First-principles data

| Crystal | Space group | Case | Functional | Remark | Result |
|---|---|---|---|---|---|
| Sr2La2MgTi3O12 | P1 | holes | HSE06 with spin–orbit coupling | - | absolute Seebeck coefficient S(T = 900 K) at doping level N = 1e+18 cm⁻³ 810 uV/K; absolute Seebeck coefficient S(T = 900 K) at doping level N = 1e+19 cm⁻³ 612 uV/K; absolute Seebeck coefficient S(T = 900 K) at doping level N = 1e+20 cm⁻³ 414 uV/K; absolute Seebeck coefficient S(T = 900 K) at doping level N = 1e+21 cm⁻³ 224 uV/K |
| C$_{16}$H$_{16}$CdO$_{10}$S | C2 | hole carriers | HSE06 with spin–orbit coupling | The holes are so heavy that they may hop rather than move in bands, which the calculation assumes | absolute Seebeck coefficient S(T = 900 K) at doping level N = 1e+18 cm⁻³ 734 uV/K; absolute Seebeck coefficient S(T = 900 K) at doping level N = 1e+19 cm⁻³ 535 uV/K; absolute Seebeck coefficient S(T = 900 K) at doping level N = 1e+20 cm⁻³ 335 uV/K; absolute Seebeck coefficient S(T = 900 K) at doping level N = 1e+21 cm⁻³ 120 uV/K |
| TiSe$_{5}$ | Cmcm | hole carriers | HSE06 with spin–orbit coupling | - | absolute Seebeck coefficient S(T = 900 K) at doping level N = 1e+18 cm⁻³ -33 uV/K; absolute Seebeck coefficient S(T = 900 K) at doping level N = 1e+19 cm⁻³ 6 uV/K; absolute Seebeck coefficient S(T = 900 K) at doping level N = 1e+20 cm⁻³ 95 uV/K |
| AlRhO$_{3}$ | P6$_{3}$/mmc | hole carriers | r2SCAN with spin–orbit coupling | The holes are so heavy that they may hop rather than move in bands, which the calculation assumes | absolute Seebeck coefficient S(T = 900 K) at doping level N = 1e+18 cm⁻³ 914 uV/K; absolute Seebeck coefficient S(T = 900 K) at doping level N = 1e+19 cm⁻³ 715 uV/K; absolute Seebeck coefficient S(T = 900 K) at doping level N = 1e+20 cm⁻³ 517 uV/K; absolute Seebeck coefficient S(T = 900 K) at doping level N = 1e+21 cm⁻³ 318 uV/K |
| BiNbO4 | I41/a | holes | r2SCAN with spin–orbit coupling | - | absolute Seebeck coefficient S(T = 900 K) at doping level N = 1e+18 cm⁻³ 783 uV/K; absolute Seebeck coefficient S(T = 900 K) at doping level N = 1e+19 cm⁻³ 584 uV/K; absolute Seebeck coefficient S(T = 900 K) at doping level N = 1e+20 cm⁻³ 386 uV/K; absolute Seebeck coefficient S(T = 900 K) at doping level N = 1e+21 cm⁻³ 191 uV/K |
| Li2BeH4 | P21/c | electrons | HSE06 with spin–orbit coupling | - | absolute Seebeck coefficient S(T = 900 K) at doping level N = 1e+18 cm⁻³ -608 uV/K; absolute Seebeck coefficient S(T = 900 K) at doping level N = 1e+19 cm⁻³ -411 uV/K; absolute Seebeck coefficient S(T = 900 K) at doping level N = 1e+20 cm⁻³ -222 uV/K; absolute Seebeck coefficient S(T = 900 K) at doping level N = 1e+21 cm⁻³ -78 uV/K |
| Li$_{2}$(BF$_{4}$)F | I4$_{1}$/amd | n-type carriers | r2SCAN with spin–orbit coupling | - | absolute Seebeck coefficient S(T = 900 K) at doping level N = 1e+18 cm⁻³ -592 uV/K; absolute Seebeck coefficient S(T = 900 K) at doping level N = 1e+19 cm⁻³ -395 uV/K; absolute Seebeck coefficient S(T = 900 K) at doping level N = 1e+20 cm⁻³ -205 uV/K; absolute Seebeck coefficient S(T = 900 K) at doping level N = 1e+21 cm⁻³ -66 uV/K |
| scandium fluoride | P6/mmm | hole carriers | HSE06 with spin–orbit coupling | - | absolute Seebeck coefficient S(T = 900 K) at doping level N = 1e+18 cm⁻³ 868 uV/K; absolute Seebeck coefficient S(T = 900 K) at doping level N = 1e+19 cm⁻³ 670 uV/K; absolute Seebeck coefficient S(T = 900 K) at doping level N = 1e+20 cm⁻³ 472 uV/K; absolute Seebeck coefficient S(T = 900 K) at doping level N = 1e+21 cm⁻³ 273 uV/K |
| SrGaSbO$_{5}$ | C2/c | hole carriers | r2SCAN with spin–orbit coupling | - | absolute Seebeck coefficient S(T = 900 K) at doping level N = 1e+18 cm⁻³ 799 uV/K; absolute Seebeck coefficient S(T = 900 K) at doping level N = 1e+19 cm⁻³ 600 uV/K; absolute Seebeck coefficient S(T = 900 K) at doping level N = 1e+20 cm⁻³ 402 uV/K; absolute Seebeck coefficient S(T = 900 K) at doping level N = 1e+21 cm⁻³ 202 uV/K |
| Al4SbAs3 | P-43m | electrons | HSE06 with spin–orbit coupling | - | absolute Seebeck coefficient S(T = 900 K) at doping level N = 1e+18 cm⁻³ -447 uV/K; absolute Seebeck coefficient S(T = 900 K) at doping level N = 1e+19 cm⁻³ -256 uV/K; absolute Seebeck coefficient S(T = 900 K) at doping level N = 1e+20 cm⁻³ -104 uV/K |
| SrLa$_{4}$Al$_{4}$TiO$_{15}$ | Cmmm | hole carriers | HSE06 with spin–orbit coupling | - | absolute Seebeck coefficient S(T = 900 K) at doping level N = 1e+18 cm⁻³ 829 uV/K; absolute Seebeck coefficient S(T = 900 K) at doping level N = 1e+19 cm⁻³ 631 uV/K; absolute Seebeck coefficient S(T = 900 K) at doping level N = 1e+20 cm⁻³ 433 uV/K; absolute Seebeck coefficient S(T = 900 K) at doping level N = 1e+21 cm⁻³ 238 uV/K |
| zabuyelite (Li2CO3) | C2/c | holes | r2SCAN with spin–orbit coupling | The holes are so heavy that they may hop rather than move in bands, which the calculation assumes | absolute Seebeck coefficient S(T = 900 K) at doping level N = 1e+18 cm⁻³ 880 uV/K; absolute Seebeck coefficient S(T = 900 K) at doping level N = 1e+19 cm⁻³ 681 uV/K; absolute Seebeck coefficient S(T = 900 K) at doping level N = 1e+20 cm⁻³ 483 uV/K; absolute Seebeck coefficient S(T = 900 K) at doping level N = 1e+21 cm⁻³ 283 uV/K |
| ordered Hf$_{0.75}$Ti$_{0.25}$O$_{2}$ | P$\bar{1}$ | n-type carriers | r2SCAN with spin–orbit coupling | The electrons are so heavy that they may hop rather than move in bands, which the calculation assumes | absolute Seebeck coefficient S(T = 900 K) at doping level N = 1e+18 cm⁻³ -843 uV/K; absolute Seebeck coefficient S(T = 900 K) at doping level N = 1e+19 cm⁻³ -644 uV/K; absolute Seebeck coefficient S(T = 900 K) at doping level N = 1e+20 cm⁻³ -446 uV/K; absolute Seebeck coefficient S(T = 900 K) at doping level N = 1e+21 cm⁻³ -247 uV/K |
| CaSn2Se3 | Immm | holes | r2SCAN with spin–orbit coupling | The undoped crystal's own electrons and holes change the coefficient by 10 μV/K or more up to 10¹⁹ per cm³ at 900 K, and the second set's often at heavier doping and lower temperature too. Those values hang on the gap, and on giving electrons and holes the same relaxation time. r2SCAN usually makes a gap too narrow. HSE06 gives these bands a gap of 0.72 eV | absolute Seebeck coefficient S(T = 900 K) at doping level N = 1e+18 cm⁻³ 167 uV/K; absolute Seebeck coefficient S(T = 900 K) at doping level N = 1e+19 cm⁻³ 317 uV/K; absolute Seebeck coefficient S(T = 900 K) at doping level N = 1e+20 cm⁻³ 183 uV/K; absolute Seebeck coefficient S(T = 900 K) at doping level N = 1e+21 cm⁻³ 100 uV/K |
| Sr$_{2}$ZnSbP | Cmc2$_{1}$ | n-type carriers | r2SCAN with spin–orbit coupling | The undoped crystal's own electrons and holes change the coefficient by 10 μV/K or more up to 10¹⁹ per cm³ at 600 K and up to 10¹⁹ at 900 K, and the second set's often at heavier doping and lower temperature too. Those values, of which some even have their sign reversed, hang on the gap, and on giving electrons and holes the same relaxation time. r2SCAN usually makes a gap too narrow. HSE06 gives these bands a gap of 0.62 eV | absolute Seebeck coefficient S(T = 900 K) at doping level N = 1e+18 cm⁻³ 72 uV/K; absolute Seebeck coefficient S(T = 900 K) at doping level N = 1e+19 cm⁻³ -124 uV/K; absolute Seebeck coefficient S(T = 900 K) at doping level N = 1e+20 cm⁻³ -202 uV/K; absolute Seebeck coefficient S(T = 900 K) at doping level N = 1e+21 cm⁻³ -57 uV/K |
| magnesium metagermanate | P2$_{1}$/m | n-type carriers | r2SCAN with spin–orbit coupling | - | absolute Seebeck coefficient S(T = 900 K) at doping level N = 1e+18 cm⁻³ -518 uV/K; absolute Seebeck coefficient S(T = 900 K) at doping level N = 1e+19 cm⁻³ -322 uV/K; absolute Seebeck coefficient S(T = 900 K) at doping level N = 1e+20 cm⁻³ -144 uV/K |
| Cs$_{2}$LiVS$_{4}$ | Fddd | n-type carriers | r2SCAN with spin–orbit coupling | - | absolute Seebeck coefficient S(T = 900 K) at doping level N = 1e+18 cm⁻³ -733 uV/K; absolute Seebeck coefficient S(T = 900 K) at doping level N = 1e+19 cm⁻³ -535 uV/K; absolute Seebeck coefficient S(T = 900 K) at doping level N = 1e+20 cm⁻³ -339 uV/K; absolute Seebeck coefficient S(T = 900 K) at doping level N = 1e+21 cm⁻³ -160 uV/K |
| As2Se2S | R-3m | electrons | HSE06 with spin–orbit coupling | - | absolute Seebeck coefficient S(T = 900 K) at doping level N = 1e+18 cm⁻³ -450 uV/K; absolute Seebeck coefficient S(T = 900 K) at doping level N = 1e+19 cm⁻³ -363 uV/K; absolute Seebeck coefficient S(T = 900 K) at doping level N = 1e+20 cm⁻³ -207 uV/K; absolute Seebeck coefficient S(T = 900 K) at doping level N = 1e+21 cm⁻³ -110 uV/K |
| Ruddlesden–Popper Cs$_{2}$SnI$_{2}$Cl$_{2}$ | - | hole carriers | r2SCAN with spin–orbit coupling | - | absolute Seebeck coefficient S(T = 900 K) at doping level N = 1e+18 cm⁻³ 526 uV/K; absolute Seebeck coefficient S(T = 900 K) at doping level N = 1e+19 cm⁻³ 328 uV/K; absolute Seebeck coefficient S(T = 900 K) at doping level N = 1e+20 cm⁻³ 136 uV/K |
| RbSr(CO$_{3}$)F | P$\bar{6}$m2 | hole carriers | HSE06 with spin–orbit coupling | - | absolute Seebeck coefficient S(T = 900 K) at doping level N = 1e+18 cm⁻³ 753 uV/K; absolute Seebeck coefficient S(T = 900 K) at doping level N = 1e+19 cm⁻³ 554 uV/K; absolute Seebeck coefficient S(T = 900 K) at doping level N = 1e+20 cm⁻³ 356 uV/K; absolute Seebeck coefficient S(T = 900 K) at doping level N = 1e+21 cm⁻³ 158 uV/K |
| InTeSe$_{3}$ | P2$_{1}$/m | hole carriers | HSE06 with spin–orbit coupling | - | absolute Seebeck coefficient S(T = 900 K) at doping level N = 1e+18 cm⁻³ 13 uV/K; absolute Seebeck coefficient S(T = 900 K) at doping level N = 1e+19 cm⁻³ 13 uV/K; absolute Seebeck coefficient S(T = 900 K) at doping level N = 1e+20 cm⁻³ 17 uV/K; absolute Seebeck coefficient S(T = 900 K) at doping level N = 1e+21 cm⁻³ 39 uV/K |
| Ga2TiO5 | Cmcm | electrons | HSE06 with spin–orbit coupling | - | absolute Seebeck coefficient S(T = 900 K) at doping level N = 1e+18 cm⁻³ -738 uV/K; absolute Seebeck coefficient S(T = 900 K) at doping level N = 1e+19 cm⁻³ -541 uV/K; absolute Seebeck coefficient S(T = 900 K) at doping level N = 1e+20 cm⁻³ -346 uV/K; absolute Seebeck coefficient S(T = 900 K) at doping level N = 1e+21 cm⁻³ -179 uV/K |
| Ag$_{2}$SnTe$_{2}$Se | Cmc2$_{1}$ | n-type carriers | r2SCAN with spin–orbit coupling | The undoped crystal's own electrons and holes change the coefficient by 10 μV/K or more up to 10¹⁸ per cm³ at 300 K, up to 10¹⁹ at 600 K and up to 10¹⁹ at 900 K, and the second set's often at heavier doping and lower temperature too. Those values hang on the gap, and on giving electrons and holes the same relaxation time. r2SCAN usually makes a gap too narrow. HSE06 gives these bands a gap of 0.37 eV | absolute Seebeck coefficient S(T = 900 K) at doping level N = 1e+18 cm⁻³ -82 uV/K; absolute Seebeck coefficient S(T = 900 K) at doping level N = 1e+19 cm⁻³ -105 uV/K; absolute Seebeck coefficient S(T = 900 K) at doping level N = 1e+20 cm⁻³ -142 uV/K; absolute Seebeck coefficient S(T = 900 K) at doping level N = 1e+21 cm⁻³ -72 uV/K |
| Ba$_{3}$MoO$_{6}$ | C2/m | hole carriers | r2SCAN with spin–orbit coupling | - | absolute Seebeck coefficient S(T = 900 K) at doping level N = 1e+18 cm⁻³ 773 uV/K; absolute Seebeck coefficient S(T = 900 K) at doping level N = 1e+19 cm⁻³ 575 uV/K; absolute Seebeck coefficient S(T = 900 K) at doping level N = 1e+20 cm⁻³ 379 uV/K; absolute Seebeck coefficient S(T = 900 K) at doping level N = 1e+21 cm⁻³ 199 uV/K |
| aluminum tantalate | Pnc2 | hole carriers | HSE06 with spin–orbit coupling | - | absolute Seebeck coefficient S(T = 900 K) at doping level N = 1e+18 cm⁻³ 771 uV/K; absolute Seebeck coefficient S(T = 900 K) at doping level N = 1e+19 cm⁻³ 572 uV/K; absolute Seebeck coefficient S(T = 900 K) at doping level N = 1e+20 cm⁻³ 375 uV/K; absolute Seebeck coefficient S(T = 900 K) at doping level N = 1e+21 cm⁻³ 187 uV/K |
| BiInTa$_{2}$O$_{8}$ | P$\bar{1}$ | n-type carriers | r2SCAN with spin–orbit coupling | - | absolute Seebeck coefficient S(T = 900 K) at doping level N = 1e+18 cm⁻³ -776 uV/K; absolute Seebeck coefficient S(T = 900 K) at doping level N = 1e+19 cm⁻³ -578 uV/K; absolute Seebeck coefficient S(T = 900 K) at doping level N = 1e+20 cm⁻³ -379 uV/K; absolute Seebeck coefficient S(T = 900 K) at doping level N = 1e+21 cm⁻³ -180 uV/K |
| silver tetrafluoroaurate | I4/mcm | hole carriers | r2SCAN with spin–orbit coupling | The undoped crystal's own electrons and holes change the coefficient by 10 μV/K or more up to 10¹⁹ per cm³ at 900 K, and the second set's often at heavier doping and lower temperature too. Those values hang on the gap, and on giving electrons and holes the same relaxation time. r2SCAN usually makes a gap too narrow. HSE06 gives these bands a gap of 2.66 eV; The holes are so heavy that they may hop rather than move in bands, which the calculation assumes | absolute Seebeck coefficient S(T = 900 K) at doping level N = 1e+18 cm⁻³ 33 uV/K; absolute Seebeck coefficient S(T = 900 K) at doping level N = 1e+19 cm⁻³ 635 uV/K; absolute Seebeck coefficient S(T = 900 K) at doping level N = 1e+20 cm⁻³ 463 uV/K; absolute Seebeck coefficient S(T = 900 K) at doping level N = 1e+21 cm⁻³ 265 uV/K |
| TiCoAs | Pnma | n-type carriers | HSE06 with spin–orbit coupling | - | absolute Seebeck coefficient S(T = 900 K) at doping level N = 1e+18 cm⁻³ -14 uV/K; absolute Seebeck coefficient S(T = 900 K) at doping level N = 1e+19 cm⁻³ -14 uV/K; absolute Seebeck coefficient S(T = 900 K) at doping level N = 1e+20 cm⁻³ -19 uV/K; absolute Seebeck coefficient S(T = 900 K) at doping level N = 1e+21 cm⁻³ -45 uV/K |
| pyrite-type nickel diarsenide | - | n-type carriers | r2SCAN with spin–orbit coupling | The undoped crystal's own electrons and holes change the coefficient by 10 μV/K or more up to 10²¹ per cm³ at 300 K, up to 10²¹ at 600 K and up to 10²¹ at 900 K, and the second set's often at heavier doping and lower temperature too. Those values, of which some even have their sign reversed, hang on the overlap, and on giving electrons and holes the same relaxation time. r2SCAN can close a real gap. HSE06 gives these bands no gap | absolute Seebeck coefficient S(T = 900 K) at doping level N = 1e+18 cm⁻³ 40 uV/K; absolute Seebeck coefficient S(T = 900 K) at doping level N = 1e+19 cm⁻³ 40 uV/K; absolute Seebeck coefficient S(T = 900 K) at doping level N = 1e+20 cm⁻³ 37 uV/K; absolute Seebeck coefficient S(T = 900 K) at doping level N = 1e+21 cm⁻³ 8 uV/K |
| AgInTeSe | I2$_{1}$2$_{1}$2$_{1}$ | hole carriers | r2SCAN with spin–orbit coupling | The undoped crystal's own electrons and holes change the coefficient by 10 μV/K or more up to 10¹⁸ per cm³ at 600 K and up to 10¹⁹ at 900 K, and the second set's often at heavier doping and lower temperature too. Those values, of which some even have their sign reversed, hang on the gap, and on giving electrons and holes the same relaxation time. r2SCAN usually makes a gap too narrow. HSE06 gives these bands a gap of 0.81 eV | absolute Seebeck coefficient S(T = 900 K) at doping level N = 1e+18 cm⁻³ -136 uV/K; absolute Seebeck coefficient S(T = 900 K) at doping level N = 1e+19 cm⁻³ 283 uV/K; absolute Seebeck coefficient S(T = 900 K) at doping level N = 1e+20 cm⁻³ 267 uV/K; absolute Seebeck coefficient S(T = 900 K) at doping level N = 1e+21 cm⁻³ 119 uV/K |
| BiGaSe3 | Ama2 | electrons | r2SCAN with spin–orbit coupling | - | absolute Seebeck coefficient S(T = 900 K) at doping level N = 1e+18 cm⁻³ -626 uV/K; absolute Seebeck coefficient S(T = 900 K) at doping level N = 1e+19 cm⁻³ -436 uV/K; absolute Seebeck coefficient S(T = 900 K) at doping level N = 1e+20 cm⁻³ -253 uV/K; absolute Seebeck coefficient S(T = 900 K) at doping level N = 1e+21 cm⁻³ -107 uV/K |
| actinium oxide | P$\bar{3}$m1 | hole carriers | r2SCAN with spin–orbit coupling | - | absolute Seebeck coefficient S(T = 900 K) at doping level N = 1e+18 cm⁻³ 848 uV/K; absolute Seebeck coefficient S(T = 900 K) at doping level N = 1e+19 cm⁻³ 650 uV/K; absolute Seebeck coefficient S(T = 900 K) at doping level N = 1e+20 cm⁻³ 452 uV/K; absolute Seebeck coefficient S(T = 900 K) at doping level N = 1e+21 cm⁻³ 254 uV/K |